With r2SCAN meta-GGA, we obtain for LaNi2In [Pmma] an interband ε2 (0.5 eV) of 74, an interband ε2 (0.75 eV) of 58, an interband ε2 (1 eV) of 39, an interband ε2 (1.25 eV) of 32, an interband ε2 (1.5 eV) of 22 and an interband ε2 (2 eV) of 17.
With r2SCAN meta-GGA, we obtain for NaTl-type LiCd [Fd3̄m, #227] an interband ε2 (3 eV) of 7.9 and an interband ε2 (5 eV) of 2.4.
With r2SCAN meta-GGA, we obtain for Sc₄GaAlO [Cmcm, #63] an interband ε2 (3 eV) of 11 and an interband ε2 (5 eV) of 8.3.
With r2SCAN meta-GGA, we obtain for ErNiGe2 [Cmcm] an interband ε2 (3 eV) of 13 and an interband ε2 (5 eV) of 11.
With r2SCAN meta-GGA, we obtain for Ca₂PtSn₃ [Cm, #8] an interband ε2 (3 eV) of 15 and an interband ε2 (5 eV) of 6.1.
With r2SCAN meta-GGA, we obtain for Pt5Zn2Ge [Pbam] an interband ε2 (0.5 eV) of 31, an interband ε2 (0.75 eV) of 45, an interband ε2 (1 eV) of 54, an interband ε2 (1.25 eV) of 54, an interband ε2 (1.5 eV) of 58 and an interband ε2 (2 eV) of 25.
With r2SCAN meta-GGA, we obtain for Sr₃CaAl₈ [P3m1, #156] an interband ε2 (3 eV) of 14 and an interband ε2 (5 eV) of 4.6.
Calculations on TaPt₄Be₃ [P4/mmm, #123] with r2SCAN meta-GGA yield an interband ε2 (0.5 eV) of 34, an interband ε2 (0.75 eV) of 26, an interband ε2 (1 eV) of 27, an interband ε2 (1.25 eV) of 27, an interband ε2 (1.5 eV) of 28 and an interband ε2 (2 eV) of 22.